Calculated properties

At the r2SCAN meta-GGA level, hexagonal HfZrCSb (space group #186) shows a width of the photon-energy range with hyperbolic dispersion of 0.00 eV and an average imaginary part of the interband relative permittivity (800–2500 nm) of 28.
According to r2SCAN meta-GGA, orthorhombic Ba₃PdAu (space group #38) has a width of the photon-energy range with hyperbolic dispersion of 0.00 eV and an average imaginary part of the interband relative permittivity (800–2500 nm) of 25.
According to r2SCAN meta-GGA, monoclinic Ca₃Ag₂In₄ (space group #12) has a width of the photon-energy range with hyperbolic dispersion of 0.06 eV and an average imaginary part of the interband relative permittivity (800–2500 nm) of 27.
According to r2SCAN meta-GGA, Sc2Co3Ru (space group R-3m) has a width of the photon-energy range with hyperbolic dispersion of 0.00 eV and an average imaginary part of the interband relative permittivity (800–2500 nm) of 46.
At the r2SCAN meta-GGA level, triclinic Hg₃SnH₄ (space group #2) shows a width of the photon-energy range with hyperbolic dispersion of 0.00 eV and an average imaginary part of the interband relative permittivity (800–2500 nm) of 28.
At the r2SCAN meta-GGA level, monoclinic BiSc₆Se₃S₂ (space group #12) shows a width of the photon-energy range with hyperbolic dispersion of 0.05 eV and an average imaginary part of the interband relative permittivity (800–2500 nm) of 30.
At the r2SCAN meta-GGA level, La3Ni2Pd2Si4 (space group Immm) shows a width of the photon-energy range with hyperbolic dispersion of 0.00 eV and an average imaginary part of the interband relative permittivity (800–2500 nm) of 31.
At the r2SCAN meta-GGA level, orthorhombic Ca₂IrGe₃ (space group #69) shows a width of the photon-energy range with hyperbolic dispersion of 0.00 eV and an average imaginary part of the interband relative permittivity (800–2500 nm) of 26.
According to r2SCAN meta-GGA, orthorhombic Y₃Cu₄Zn₄ (space group #71) has a width of the photon-energy range with hyperbolic dispersion of 0.00 eV and an average imaginary part of the interband relative permittivity (800–2500 nm) of 47.
According to r2SCAN meta-GGA, orthorhombic La₃Pd₂Cu₃ (space group #63) has a width of the photon-energy range with hyperbolic dispersion of 0.00 eV and an average imaginary part of the interband relative permittivity (800–2500 nm) of 40.
According to r2SCAN meta-GGA, Y2Pt4In3Ge (space group P-4m2) has a width of the photon-energy range with hyperbolic dispersion of 0.00 eV and an average imaginary part of the interband relative permittivity (800–2500 nm) of 41.
At the r2SCAN meta-GGA level, orthorhombic MgAg₇Ga₂Sn₂ (space group #65) shows a width of the photon-energy range with hyperbolic dispersion of 0.00 eV and an average imaginary part of the interband relative permittivity (800–2500 nm) of 39.
According to r2SCAN+rVV10, orthorhombic YAuTe₂ (space group #38) has a width of the photon-energy range with hyperbolic dispersion of 1.03 eV and an average imaginary part of the interband relative permittivity (800–2500 nm) of 5.1.
According to r2SCAN meta-GGA, orthorhombic Sc₆Pt₅Zn (space group #71) has a width of the photon-energy range with hyperbolic dispersion of 0.00 eV and an average imaginary part of the interband relative permittivity (800–2500 nm) of 34.
According to r2SCAN meta-GGA, NiPdGa (space group Cm) has a width of the photon-energy range with hyperbolic dispersion of 0.00 eV and an average imaginary part of the interband relative permittivity (800–2500 nm) of 34.
At the r2SCAN meta-GGA level, La2RhGa7 (space group P-4m2) shows a width of the photon-energy range with hyperbolic dispersion of 0.00 eV and an average imaginary part of the interband relative permittivity (800–2500 nm) of 42.
At the r2SCAN meta-GGA level, monoclinic YMg₁₁Pt (space group #12) shows a width of the photon-energy range with hyperbolic dispersion of 0.00 eV and an average imaginary part of the interband relative permittivity (800–2500 nm) of 49.
At the r2SCAN meta-GGA level, tetragonal SrIn₄Ga₃ (space group #123) shows a width of the photon-energy range with hyperbolic dispersion of 0.00 eV and an average imaginary part of the interband relative permittivity (800–2500 nm) of 43.
According to r2SCAN meta-GGA, Zr4InSi (space group P4/mcc) has a width of the photon-energy range with hyperbolic dispersion of 0.00 eV and an average imaginary part of the interband relative permittivity (800–2500 nm) of 34.
According to r2SCAN+rVV10, monoclinic La₆Te₃SeS₂ (space group #12) has a width of the photon-energy range with hyperbolic dispersion of 0.12 eV and an average imaginary part of the interband relative permittivity (800–2500 nm) of 29.
At the r2SCAN meta-GGA level, orthorhombic NbV₆Mo₅ (space group #65) shows a width of the photon-energy range with hyperbolic dispersion of 0.00 eV and an average imaginary part of the interband relative permittivity (800–2500 nm) of 33.
At the r2SCAN meta-GGA level, tetragonal La₂RhAl₇ (space group #115) shows a width of the photon-energy range with hyperbolic dispersion of 0.00 eV and an average imaginary part of the interband relative permittivity (800–2500 nm) of 43.
According to r2SCAN meta-GGA, tetragonal Y₅IrAu₄ (space group #123) has a width of the photon-energy range with hyperbolic dispersion of 0.00 eV and an average imaginary part of the interband relative permittivity (800–2500 nm) of 25.
At the r2SCAN meta-GGA level, Ba2RhPt3Sb4 (space group P-4m2) shows a width of the photon-energy range with hyperbolic dispersion of 0.00 eV and an average imaginary part of the interband relative permittivity (800–2500 nm) of 26.
According to r2SCAN meta-GGA, monoclinic YPd₃Zn₉ (space group #12) has a width of the photon-energy range with hyperbolic dispersion of 0.00 eV and an average imaginary part of the interband relative permittivity (800–2500 nm) of 65.
At the r2SCAN meta-GGA level, tetragonal Ca₂Pd₄AuSb₃ (space group #115) shows a width of the photon-energy range with hyperbolic dispersion of 0.00 eV and an average imaginary part of the interband relative permittivity (800–2500 nm) of 26.
According to r2SCAN+rVV10, orthorhombic Sn₅Sb₄Te (space group #71) has a width of the photon-energy range with hyperbolic dispersion of 0.00 eV and an average imaginary part of the interband relative permittivity (800–2500 nm) of 40.
According to r2SCAN meta-GGA, rhombohedral CaAu₈Sn₃ (space group #160) has a width of the photon-energy range with hyperbolic dispersion of 0.00 eV and an average imaginary part of the interband relative permittivity (800–2500 nm) of 56.
At the r2SCAN meta-GGA level, Sr3Ni4Ga2 (space group C2/m) shows a width of the photon-energy range with hyperbolic dispersion of 0.00 eV and an average imaginary part of the interband relative permittivity (800–2500 nm) of 30.
According to r2SCAN meta-GGA, tetragonal ZrFeSi (space group #129) has a width of the photon-energy range with hyperbolic dispersion of 0.00 eV and an average imaginary part of the interband relative permittivity (800–2500 nm) of 32.
According to r2SCAN meta-GGA, tetragonal Rh₁₂Ir₃Pt (space group #123) has a width of the photon-energy range with hyperbolic dispersion of 0.00 eV and an average imaginary part of the interband relative permittivity (800–2500 nm) of 65.
According to r2SCAN meta-GGA, orthorhombic CaMg₅Ni₂ (space group #71) has a width of the photon-energy range with hyperbolic dispersion of 0.00 eV and an average imaginary part of the interband relative permittivity (800–2500 nm) of 35.